Within HSE06, a sheet of TiBr2 (+1.2% uniaxial strain along a shortest lattice vector) is found to have a valence band maximum below the vacuum level of 4.84 eV.
A two-dimensional structure of Bi2Te2Se (+3% biaxial strain in its plane) was studied in HSE06@PBE (remark: doubtful), where its valence band maximum below the vacuum level equals 6.36 eV.
A two-dimensional structure of chromium(III) oxychloride (+0.8% biaxial strain in its plane) was studied in GGA-PBEsol, where its valence band maximum below the vacuum level equals 5.60 eV.
Within r2SCAN+D3(BJ)-ATM, a two-dimensional structure of HfSeTe is found to have a valence band maximum below the vacuum level of 4.97 eV.
Within HSE06@PBE, a two-dimensional structure of tin(IV) sulfide (+1.6% uniaxial strain along a shortest lattice vector) is found to have a valence band maximum below the vacuum level of 7.39 eV.
Within GGA-PBE, a sheet of SnSe2 is found to have a valence band maximum below the vacuum level of 6.05 eV.
Within GGA-PBEsol, a two-dimensional structure of Sc2PCl2I is found to have a valence band maximum below the vacuum level of 4.69 eV.
Within r²SCAN, a two-dimensional structure of magnesium bismuth selenide (MgBi2Se4) is found to have a valence band maximum below the vacuum level of 5.29 eV.
Within HSE06, a sheet of MoS2 (+1.6% uniaxial strain in its plane, at right angles to a shortest lattice vector) is found to have a valence band maximum below the vacuum level of 6.36 eV.
A sheet of W2Se3Te (-3% uniaxial strain in its plane, at right angles to a shortest lattice vector) was studied in GGA-PBEsol (remark: doubtful), where its valence band maximum below the vacuum level equals 5.17 eV.
Within rev-vdW-DF2, a two-dimensional structure of germanium monoselenide is found to have a valence band maximum below the vacuum level of 4.48 eV.
A two-dimensional structure of ordered Sn0.5Ge0.5Se (+2% uniaxial strain along a shortest lattice vector, other dimensions held) was studied in HSE06 (remark: doubtful: the k-points may have missed a band edge, or a crossing of bands), where its valence band maximum below the vacuum level equals 5.28 eV.
Within GGA-PBEsol, a sheet of WMoS4 is found to have a valence band maximum below the vacuum level of 5.85 eV.
Within HSE06@PBE, a two-dimensional structure of tin magnesium oxide (SnMgO2) is found to have a valence band maximum below the vacuum level of 5.74 eV.
A two-dimensional structure of ordered Hg0.5Zn0.5Cl2 (+3% uniaxial strain in its plane, at right angles to a shortest lattice vector) was studied in HSE06@PBE, where its valence band maximum below the vacuum level equals 8.56 eV.
A two-dimensional structure of BiSbSe3 was studied in GGA-PBEsol, where its valence band maximum below the vacuum level equals 5.67 eV.
A sheet of GaSe was studied in PBE+D3, where its valence band maximum below the vacuum level equals 5.81 eV.
Within GGA-PBE, a two-dimensional structure of CNH6F (remark: doubtful) is found to have a valence band maximum below the vacuum level of 7.64 eV.
Within PBEsol+D3(BJ), a two-dimensional structure of ordered Cd0.5Zn0.5Br2 is found to have a valence band maximum below the vacuum level of 6.85 eV.
A two-dimensional structure of Pb2Si4As3P3 was studied in GGA-PBEsol (remark: doubtful), where its valence band maximum below the vacuum level equals 5.28 eV.
A sheet of InSbS3 (on the lattice of InSbSe3) was studied in HSE06@PBE (remark: doubtful), where its valence band maximum below the vacuum level equals 6.20 eV.
A two-dimensional structure of hafnium nitride bromide was studied in GGA-PBE, where its valence band maximum below the vacuum level equals 6.14 eV.
Within LDA, a two-dimensional structure of ordered W0.5Mo0.5Se2 is found to have a valence band maximum below the vacuum level of 5.47 eV.
A two-dimensional structure of ZrSSe (+3% biaxial strain in its plane) was studied in r²SCAN (remark: doubtful), where its valence band maximum below the vacuum level equals 6.38 eV.